First-principles data

r2SCAN predicts that LiCu2SbS4 [I-42m, tetragonal] has a formation energy from the elements of -0.6 eV per atom.
LDA gives ordered SnW0.5Mo0.5Te4 [P3m1, trigonal] (remark: doubtful: it includes the strain energy of another functional's geometry) a formation energy from the elements of 0.0 eV per atom.
LDA gives PbTiAs2O8 [C2/m] a formation energy from the elements of -2.0 eV per atom.
PBEsol gives Rb2NaSmCl6 (rubidium sodium samarium chloride) [Fm-3m, cubic] a formation energy from the elements of -2.0 eV per atom.
SOGGA11 predicts that NaSrHfNbO6 [F-43m, cubic] has a formation energy from the elements of -2.6 eV per atom.
PBEsol gives intermetallic Pt4CuZn3 [I4/mmm, tetragonal] a formation energy from the elements of -0.5 eV per atom.
MACE-MPA-0 (machine-learned potential) gives Ni7Ag2 [P-62m] a formation energy from the elements of 0.3 eV per atom.
RPA@PBEsol predicts that intermetallic Nb3MnFe2 [P4/mmm, tetragonal] (remark: doubtful: it includes the strain energy of another functional's geometry) has a formation energy from the elements of 0.0 eV per atom.
r2SCAN gives SnPtO4 [Cmmm] a formation energy from the elements of -1.2 eV per atom.
r2SCAN+rVV10 predicts that V3Co4Ge2Si2 [Immm, orthorhombic] has a formation energy from the elements of -0.3 eV per atom.
HSE06 predicts that NiZrO3 (nickel zirconium oxide) [R-3, rhombohedral] has a formation energy from the elements of -2.7 eV per atom.
vdW-DF2 predicts that Sn3VN (tin vanadium nitride) [C2/m, monoclinic] (remark: doubtful: it includes the strain energy of another functional's geometry) has a formation energy from the elements of 0.1 eV per atom.
LDA gives GaS [Pnnm] (started as P21/c) (remark: doubtful: it includes the strain energy of another functional's geometry) a formation energy from the elements of -0.7 eV per atom. Experimentally, GaS (P63/mmc) has a formation enthalpy of -196 kJ/mol.
r2SCAN gives CuGePS [R3m, rhombohedral] a formation energy from the elements of -0.3 eV per atom.
HSE06 predicts that intermetallic HgSnBi2 [Fm-3m, cubic] has a formation energy from the elements of 0.1 eV per atom.
LDA gives V4AuAlGe2 (vanadium gold aluminum germanide) [P-6m2, hexagonal] a formation energy from the elements of 0.0 eV per atom.